Computed values

r2SCAN run on ErMg (Pm-3m) finished: average QTAIM atomic volume of Er = 26.1 Å3, average QTAIM atomic volume of Mg = 27.1 Å3
r2SCAN run on Zn2Cu8Ti (C2/m) finished: average QTAIM atomic volume of Ti = 9.7 Å3, average QTAIM atomic volume of Cu = 12.6 Å3, average QTAIM atomic volume of Zn = 11.9 Å3
r2SCAN+rVV10 run on GaBa4Br3 (P2/c) finished: average QTAIM atomic volume of Ba = 32.1 Å3, average QTAIM atomic volume of Ga = 53.0 Å3, average QTAIM atomic volume of Br = 41.2 Å3
r2SCAN run on ZnRh2Ba2 (Immm) finished: average QTAIM atomic volume of Ba = 26.6 Å3, average QTAIM atomic volume of Rh = 25.7 Å3, average QTAIM atomic volume of Zn = 18.7 Å3
r2SCAN+rVV10 run on LiInI4 (P21/c) finished: average QTAIM atomic volume of Li = 4.3 Å3, average QTAIM atomic volume of In = 21.5 Å3, average QTAIM atomic volume of I = 50.1 Å3
r2SCAN run on Ga2CoCa (R-3m) finished: average QTAIM atomic volume of Ca = 14.8 Å3, average QTAIM atomic volume of Co = 19.0 Å3, average QTAIM atomic volume of Ga = 20.9 Å3
r2SCAN run on CoFe2MgC (P4/mmm) finished: average QTAIM atomic volume of Mg = 5.4 Å3, average QTAIM atomic volume of Fe = 14.2 Å3, average QTAIM atomic volume of Co = 14.4 Å3, average QTAIM atomic volume of C = 9.7 Å3
r2SCAN run on Cu4Pd15Fe (P4/mmm) finished: average QTAIM atomic volume of Fe = 10.5 Å3, average QTAIM atomic volume of Pd = 15.2 Å3, average QTAIM atomic volume of Cu = 11.2 Å3
r2SCAN run on Ga3Li4Si3O12Br (P-43n) finished: average QTAIM atomic volume of Li = 3.5 Å3, average QTAIM atomic volume of Ga = 8.7 Å3, average QTAIM atomic volume of Si = 2.8 Å3, average QTAIM atomic volume of O = 17.8 Å3, average QTAIM atomic volume of Br = 50.5 Å3
r2SCAN run on BaHfF6 (R-3m) finished: average QTAIM atomic volume of Ba = 23.6 Å3, average QTAIM atomic volume of Hf = 9.7 Å3, average QTAIM atomic volume of F = 15.0 Å3
r2SCAN run on GaZn3Sr2 (Cm) finished: average QTAIM atomic volume of Sr = 20.1 Å3, average QTAIM atomic volume of Zn = 24.7 Å3, average QTAIM atomic volume of Ga = 27.4 Å3
r2SCAN run on Al3Zr3N (Fd-3m) finished: average QTAIM atomic volume of Zr = 15.5 Å3, average QTAIM atomic volume of Al = 18.9 Å3, average QTAIM atomic volume of N = 12.2 Å3